First-principles data

Within GGA-PBEsol, the band of the Si-O stretch of O bonded to Mo and Si (mixed with the Mo-O stretch of O bonded to Mo and Si; one mode per cell) at the reacting site after the step O-Mo(NMe2)3* → O-MoH(NMe2)2* + MeN=CH2 (earlier: Mo(NMe2)4 binds at O-H and loses NMe2 as HNMe2) on α-cristobalite SiO₂(101) slab bearing 4.9 single silanols (≡Si-OH) per square nanometer of surface (supercell cross-section 1.6 nm²) (remark: the product may have lower forms) is found to have a ⟨d⟩ of the stretching bonds of 1.622 Å.